tetragonal ZrHfGe2O8 [I-4] by SevenNet-l3i5 (machine-learned potential) → elastic modulus C44 67.32 GPa, Voigt-Reuss-Hill Poisson ratio ν_VRH 0.325, longitudinal wave velocity of the polycrystalline aggregate 6.792 km s⁻¹, speed of sound (shear waves, polycrystal) 3.456 km s⁻¹, Debye temperature from elastic constants 523.1 K
trigonal Zn2HgS2Se [P3m1] by MACE-MPA-0+D3(BJ) (machine-learned potential) → elastic modulus C44 8.49 GPa, Voigt-Reuss-Hill Poisson ratio ν_VRH 0.392